Calculated properties

PET-OMat-S (machine-learned potential) predicts that ZnCrZr2 (P4/mmm) has a formation energy of -0.06 eV per atom.

HSE predicts that a (100) slab of GaNi3Pt4 (I4/mmm) (t_film = 7.7 Å) (remark: doubtful: it includes the strain energy of another functional's geometry) has a surface energy of 1.81 J/m².

DFT-LDA predicts that NiZrSi (P4/nmm) has a density of states within about 0.2 eV of the Fermi level of 0.602 states/eV per atom.

r²SCAN predicts that the point defect Cl_Se (next to 1 Be) in BeMgSe2 (Cm) (site fraction 1/24) has a substitution energy of 1.00 eV.

GGA-PBEsol gives the point defect Sr_Cd in CdSe (Fm-3m) (site fraction 1/16) a theoretical gap between filled and empty levels of 0.000 eV.

r2SCAN+rVV10 gives the neutral point defect As_i in BeAs2 (P21/c) (As-rich environment, 48 atoms per supercell) (remark: doubtful: it includes the strain energy of another functional's geometry) a formation energy of 2.55 eV.

HSE predicts that Mg2Zn3SSe4 (Imm2) has a volume of 23.7 Å³ per atom.

GGA-PBEsol predicts that As substituting for Si (site 1 of 6) in GeSi6C (Pmm2) (1 in 48) has a density of states within about 0.4 eV of the Fermi level of 0.122 states/eV per atom.